With HSE, we obtain for B on Si's site with added H near the interface of pseudomorphic Si0.75Ge0.25 on Si(001) (Si side of interface 1, d = 7.5 Å) (remark: one site in one model; shallow levels aren't counted) a charge state stable throughout the band gap of Si0.75Ge0.25 of 0.00 e.